Computed values

N12 predicts that chromium replacing aluminum in cubic aluminium nitride (space group F-43m, no. 216) (1 in 27) has a substitution energy E_sub of 3.58 eV. MACE-MPA-0 (machine-learned potential) predicts that oxygen replacing nitrogen (site 2 of 2) in hexagonal Nb2CN (space group P-6m2, no. 187) (1 in 12) has a substitution energy E_sub of -0.88 eV. DFT (r2SCAN) gives Ir substituting for Co in Ca2CoNiN2 (space group Pmmm) (1 in 4) (remark: doubtful: the cells may be in different spin or electronic states, so their differences needn't come from the stated change) a substitution energy E_sub of -0.95 eV. DFT (r2SCAN) predicts that gallium replacing tin (site 2 of 2) in tetragonal TiPd12Sn3 intermetallic (space group P4/mmm, no. 123) (1 in 6) has a substitution energy E_sub of 0.02 eV. hybrid DFT (HSE06) gives cesium replacing potassium (site 1 of 2) in rhombohedral rubidium potassium bismuth iodide RbK2BiI6 (space group R3, no. 146) (1 in 8) (remark: doubtful: it includes the strain energy of another functional's geometry) a substitution energy E_sub of -0.10 eV. r2SCAN+SOC gives hafnium replacing niobium in tetragonal NbRh intermetallic (space group P4/mmm, no. 123) (1 in 16) (remark: doubtful) a substitution energy E_sub of -0.71 eV. SG4 gives Zr substituting for Sc in ScCu2Si2 (space group I4/mmm) (1 in 5) a substitution energy E_sub of -0.02 eV. SevenNet-0 (machine-learned potential) gives bromine replacing selenium (site 2 of 2) in monoclinic ordered MoS0.25Se0.5Te1.25 (space group Cm, no. 8) (1 in 4) (remark: doubtful: it includes the strain energy of another functional's geometry) a substitution energy E_sub of 0.46 eV. PET-OMAD-S (machine-learned potential) predicts that tin replacing magnesium in tetragonal SrMgIn2Al intermetallic (space group I-4m2, no. 119) (1 in 5) has a substitution energy E_sub of 0.15 eV. hybrid DFT (HSE06) gives oxygen replacing sulfur (site 2 of 4) in monoclinic ordered CdS0.5Se0.125Te0.375 (space group Pm, no. 6) (1 in 8) a substitution energy E_sub of 0.30 eV. r2SCAN+D3(BJ)-ATM predicts that iridium replacing tungsten in monoclinic tungsten aluminum oxide WAlO4 (space group C2/m, no. 12) (1 in 6) (remark: doubtful: it includes the strain energy of another functional's geometry) has a substitution energy E_sub of 4.55 eV. DFT (PBEsol) predicts that arsenic replacing sulfur in monoclinic Li6S2Se (space group C2/m, no. 12) (1 in 8) has a substitution energy E_sub of 3.45 eV. MACE-MPA-0 (machine-learned potential) predicts that zinc replacing copper in orthorhombic SnCdCu2Se2Te2 (space group Fmm2, no. 42) (1 in 8) has a substitution energy E_sub of -0.51 eV. hybrid DFT (HSE06) predicts that arsenic replacing iridium in cubic VIr3 intermetallic (space group Pm-3m, no. 221) (1 in 24) has a substitution energy E_sub of 1.54 eV. DFT (PBEsol) gives Ni substituting for Cu in Ti5Cu (space group Cmmm) (1 in 6) a substitution energy E_sub of -0.33 eV. DFT (PBEsol) gives germanium replacing arsenic (site 2 of 2) in monoclinic ordered InP0.5As0.25Sb0.25 (space group Cm, no. 8) (1 in 6) a substitution energy E_sub of 0.90 eV.